First-principles data

* Mg-In-Sn compound Mg2In3Sn3 in Pmmm, (0 1 0) slab, terminated by a half-occupied layer of Mg2Sn2 over In3Sn: r²SCAN surface energy averaged over both terminations 0.51 J m-2, average isotropic surface stress (positive = tensile) 0.1 N/m
* (2 0 -1)-oriented Cu6Zn3Sn3Se4S8 surface in Cm, terminated by Zn3Sn3S6 over Cu6Se4S2 and, on the other side, terminated by Cu6Se4S2 over Zn3Sn3S6: r²SCAN surface energy averaged over both terminations 0.49 J m-2, average isotropic surface stress (positive = tensile) 0.8 N/m
* La-Ru-Sn compound La5RuSn2 in Pbam, (1 1 0) slab, terminated by Sn over 2 La and, on the other side, terminated by La over La and Sn: r²SCAN surface energy averaged over both terminations 0.90 J m-2, average isotropic surface stress (positive = tensile) 0.9 N/m
* Y-Cu-Au compound YCu4Au in F-43m, (1 1 1) slab, terminated by 3 Cu over Au and, on the other side, terminated by Y over Cu: r²SCAN surface energy averaged over both terminations 1.50 J m-2, average isotropic surface stress (positive = tensile) 1.9 N/m
* scandium hafnium germanide (ScHfGe2) in Amm2, (0 0 1) slab, terminated by Sc over Ge and, on the other side, terminated by Hf over Ge: r²SCAN surface energy averaged over both terminations 1.29 J m-2, average isotropic surface stress (positive = tensile) 0.7 N/m
* Ca-Pd-Au-Al compound Ca2PdAuAl4 in Amm2, (1 0 0) slab, terminated by CaAu over Al and, on the other side, terminated by Al over Al and CaPd: r²SCAN surface energy averaged over both terminations 1.34 J m-2, average isotropic surface stress (positive = tensile) 0.4 N/m
* (1 1 0)-oriented clathrate-I Na4Si23 surface, terminated by 2 Si over 2 Si and Si and, on the other side, terminated by NaSi over Si: r²SCAN surface energy averaged over both terminations 0.87 J m-2, average isotropic surface stress (positive = tensile) -0.1 N/m
* Dy-Cr-Al compound DyCr4Al8 in I4/mmm, (1 1 0) slab, terminated by 2 Cr over 2 Al and, on the other side, terminated by 2 Al over 2 Al and DyCr2: r²SCAN surface energy averaged over both terminations 1.77 J m-2, average isotropic surface stress (positive = tensile) 1.3 N/m
* (0 0 1)-oriented Cd4Te3S surface in Pmm2, terminated by a half-occupied layer of Cd over TeS and, on the other side, terminated by a half-occupied layer of Cd over 2 Te: r2SCAN+rVV10 surface energy averaged over both terminations 0.49 J m-2, average isotropic surface stress (positive = tensile) 0.1 N/m
* yttrium tantalum nitride (Y4TaN5) in I4, (1 0 1) slab, terminated by Y over N, Y, N and Ta and, on the other side, terminated by N over Y: r²SCAN surface energy averaged over both terminations 1.60 J m-2, average isotropic surface stress (positive = tensile) 0.6 N/m
* Sc-Mg-In compound Sc3Mg2In in P-3m1, (0001) slab, terminated by a half-occupied layer of Mg over Sc: r²SCAN surface energy averaged over both terminations 1.36 J m-2, average isotropic surface stress (positive = tensile) 0.8 N/m
* tin telluride (Sn5Te6) in C2/m, (0 0 1) slab, terminated by 2 Sn over 3 Te and, on the other side, terminated by 3 Te over 3 Sn: r2SCAN+rVV10 surface energy averaged over both terminations 0.37 J m-2, average isotropic surface stress (positive = tensile) 0.9 N/m